According to EAM (force field), Co6 Mo1 Ni3 Ti2 in R3m has a bulk modulus of 145 GPa.

According to DFT (PBEsol), Ca2Cu2BiSb in P-4m2 has a bulk modulus of 59 GPa.

According to DFT (PBEsol), Al1 As3 B1 Ga1 in Cm has a bulk modulus of 86 GPa.

At the PET-MAD-S 1.6+D3(BJ) (machine-learned potential) level, Br4 I2 K2 Te1 in C2/m shows a bulk modulus of 14 GPa.